{"formula": "a single Na adatom on monolayer h-BN", "xc": "r2SCAN+rVV10", "distance to the closest N atom at the energetically most favorable site [Å]": 3.83, "zad − z_top(clean) at the lowest-energy site [Å]": 3.54, "net Bader charge at the lowest-energy adsorption site [e]": 0.11, "absolute Hirshfeld spin moment of the adatom at its most stable site [μB]": 0.82}
{"formula": "a single Hf adatom on bare β-Si3N4(0001)", "xc": "r2SCAN+rVV10", "remark": "a lower site may have been missed; the surface is metastable, as it has a lower form", "nearest-neighbour distance to N at the saddle point for the most facile hop [Å]": 1.89, "zTS − z_top(clean) for the lowest-barrier hop [Å]": 1.27, "Bader charge at the transition state of the lowest-barrier hop [e]": 1.37, "absolute Hirshfeld spin moment of the adatom at the saddle point of the easiest hop [μB]": 0.65}